Calculated properties

Task: estimate the PBEsol on rescaled r2SCAN geometries result for a freestanding 0.76 nm thick membrane with (100) surface orientation, made of Rh (No. 225) (thickness: 4 atomic layers, top-side adsorbate: ordered H at 6.9 atoms/nm², temperature: 300 K, transport direction: [011]) (remark: not checked against measurements; functionals differ widely on its moments).
Answer: ballistic conductance per unit width 18.3 G₀/nm, conductance per unit cross-section in the ballistic limit 1.88 ×10¹⁵ S/m², ballistic conductance per area normalized to the bulk value 0.808, σ/σ_bulk (same constant τ) 0.485 and fraction of the adsorbate-free film's ballistic conductance along the same lattice direction 0.771

Task: estimate the rev-vdW-DF2 result for cyclo[CH(SiH2)CHCHCHCH] adsorbed on Si-terminated C54-TiSi2(111) (remark: this method missed its lab check).
Answer: formation energy relative to SiH4(g), CH4(g) and H2(g) 5.28 eV

Q: What does rev-vdW-DF2 give for the surface reaction SiF2I2* → SiFI2* + F* on the Si-terminated IrSi(011) surface (axes b < a < c) (remark: not checked against measurements)?
A: The reaction energy for separately adsorbed reactants and products is -1.70 eV.

Q: What does ωB97M-V//PBE0-D3(BJ) give for the gas-phase reaction TeH(OtBu) → TeH(OH) + Me2C=CH2 (remark: not checked against measurements)?
A: The ΔrH(298 K) is 66.4 kJ/mol, the Δ_rG (298 K, 1 bar) is 14 kJ/mol, the Δ_rG (500 K, 1 bar) is -22 kJ/mol and the Δ_rG (700 K, 1 bar) is -57 kJ/mol.

Q: What does scalar-relativistic r2SCAN give for a free pair of neutral phosphorus and rhenium atoms (lowest-lying state found, rV(r)/(Z_1Z_2) in atomic units) (remark: not checked against measurements; lacks spin-orbit coupling, which matters here)?
A: The Coulomb screening function at an internuclear distance of 1.5 Å is 0.000801, the Coulomb screening function at an internuclear distance of 1.6 Å is 0.000320, the Coulomb screening function at an internuclear distance of 1.8 Å is -0.000231 and the Coulomb screening function at an internuclear distance of 2 Å is -0.000421.

Q: What does ωB97M-V//PBE0-D3(BJ) give for the gas-phase reaction WI3 → WI2 + I (remark: not checked against measurements)?
A: The heat of reaction, ΔH, at 298 K is 277.6 kJ/mol.

Task: estimate the r²SCAN result for copper in an interstitial position in 3C-SiC (No. 216) (net charge +1 e).
Answer: isotropic on-site force constant of Cu 15.0 eV/Å²

Q: What does B2GP-PLYP-D3(BJ)//ωB97X-D3(BJ) give for the gas-phase dissociative electron attachment e⁻ + TiCp(OH) → TiCp⁻ + OH (remark: not checked against measurements; a ground state's spin is unsure)?
A: The thermodynamic threshold (T = 0 K) is 5.09 eV.

Task: estimate the LAK with a full core hole on r2SCAN geometries result for an O atom (neighbours Zn at 1.90 Å (which has 4 O), Zn at 1.95 Å (4 O), Zn at 2.03 Å (4 O), Zn at 2.07 Å (4 O)) in a-InGaZnO (In:Ga:Zn = 1:1:4) (quenched sample no. 2, free of defects, convolved with a 1 eV broadening function, energies calibrated on the observed peak of ZnO) (remark: such values missed their lab check; a learned potential made the glass).
Answer: oxygen K-edge photoabsorption onset (defined by σ reaching 0.25 Mb) 531.97 eV, centre of gravity of the oxygen K-edge X-ray absorption spectrum over 528–548 eV 538.94 eV, 1st peak energy in O K-XANES (of 4 peaks) 534.8 eV, energy position of oxygen K-edge XANES peak 2 of 4 536.8 eV, energy position of peak 3 of 4 in the O K-edge absorption spectrum 540.7 eV and position of the 4th of 4 absorption peaks at the O K edge 545.1 eV

Q: What does B2GP-PLYP-D3(BJ)//ωB97X-D3(BJ) give for the gas-phase dissociative ionization e⁻ + GaH(NH2) → Ga(NH2)⁺ + H + 2 e⁻ (remark: not checked against measurements)?
A: The thermodynamic threshold (T = 0 K) is 9.76 eV.

Q: What does r2SCAN+rVV10 give for a bilayer of MoSSe (S-Mo-Se from the bottom) midway between AbA BcB and AbA CaC stacking (site letters run upward through the stack, cations lowercase and anions uppercase) (remark: not checked against measurements)?
A: The stacking energy relative to AbA BcB is 17.65 meV per unit cell, the d_int (distance between the layers' facing atomic planes) is 3.290 Å and the ΔV (top vacuum − bottom vacuum) is 1396.2 mV.

Task: estimate the HSE06 result for a vacancy of Ga next to interstitial H in wurtzite GaN (P63mc) (net spin 2 μB at charge 0 and 1 μB at charge -1) (remark: the spin is unsure).
Answer: ΔQ in the one-dimensional configuration coordinate diagram (0/-1) 1.80 amu^½ Å and maximum displacement of any atom between the q = 0 and q = -1 geometries 0.15 Å

Task: estimate the r²SCAN result for an In atom (bonded to 5 O; 2.80 Å from the defect) at an O vacancy (charge +2; the missing O was bonded to 2 In and 1 Ga; nearest metals In at 2.1 Å, Ga at 2.4 Å, In at 2.8 Å, In at 3.1 Å and In at 3.5 Å) in amorphous In-Ga-O with In:Ga = 3:1 (remark: such values missed their lab check, which had only other elements; a learned potential made the glass; includes a lasting rearrangement of the glass).
Answer: ¹¹⁵In NMR quadrupolar coupling parameter C_Q -339 MHz and η (EFG) 0.43

Q: What does r2SCAN+rVV10 give for Sr-doped polar orthorhombic HfO2 (Pca2₁) with Sr on 3.12% of cation sites and charge-compensating vacancies on 1.56% of O sites ((001)-oriented film at 0% biaxial strain, single Hf31SrO63 special quasirandom structure, lowest unconstrained polarization-switching path found for 32 formula units) (remark: not checked against measurements)?
A: The activation barrier for ferroelectric switching is 36.0 meV per formula unit.

Task: estimate the scalar-relativistic r2SCAN result for an isolated pair of neutral Tc and Pd atoms (lowest electronic state found, relative to the separate atoms) (remark: not checked against measurements; r2SCAN's free Tc atom has a configuration that isn't the lowest in CCSD(T)).
Answer: two-body interaction energy at 1 Å separation 194.3 eV, two-body interaction energy at 1.1 Å separation 118.7 eV, two-body interaction energy at 1.2 Å separation 72.75 eV, two-body interaction energy at 1.3 Å separation 44.51 eV, two-body interaction energy at 1.4 Å separation 27.14 eV and two-body interaction energy at 1.5 Å separation 16.53 eV

Q: What does DLPNO-CCSD(T)/CBS//B3LYP-D4 plus ωB97M-V/SMD solvation give for the aqueous cleavage of the Si-N bond of SiF3-N(SiH3)2 (a cluster model of silicon nitride) by H3PO4 (3 further explicit waters, etchant at 1 mol/L, associative path) (remark: this method missed its lab check; the change with temperature is unreliable; ωB97M-V's Si-N barriers are far below those from measured etch rates)?
A: The lg(k/s⁻¹) per bond from Eyring theory at 80 °C and c(etchant) = 1 mol/L is 2.1 and the lg(k/s⁻¹) per bond from Eyring theory at 160 °C and c(etchant) = 1 mol/L is 2.0.